{"formula": "TiHfSi2", "sg": "No. 26", "xc": "rev-vdW-DF2", "remark": "doubtful: it includes the strain energy of another functional's geometry", "E_form [eV per atom]": -0.76}
{"formula": "Bi2Te3 (dibismuth tritelluride)", "case": "sheet", "xc": "DFT-PBEsol", "calculated bandgap [eV]": 0.95}
{"formula": "CuGaS2", "sg": "R3m", "xc": "DFT (LDA)", "DOS within ~0.2 eV of EF [states/eV per atom]": 0.138}
{"formula": "Zr3NiSi4", "sg": "Pm", "xc": "AM05", "average volume per atom [Å3/atom]": 16.1}
{"formula": "Zn4SiGe3N8", "sg": "No. 1", "case": "-1.2% strain applied along the [010] axis", "xc": "r2SCAN+D3(BJ)", "electron effective mass [m_0]": 0.24}
{"formula": "NiSe (nickel monoselenide)", "sg": "No. 131", "case": "-3% strain applied along the [001] axis", "xc": "DFT-r2SCAN", "lowest zone-center optical phonon frequency (negative if imaginary) [cm⁻¹]": 128.8}
{"formula": "cubic Na3SbSe4", "sg": "I-43m", "case": "+2% biaxial strain in the (001) plane, other dimensions held", "xc": "HSE03", "calculated minimum direct energy gap [eV]": 1.693}
{"formula": "Hf2SSe3", "sg": "No. 156", "xc": "MACE-MPA-0+D3(BJ) (machine-learned potential)", "stiffness matrix element C44 [GPa]": 10.67}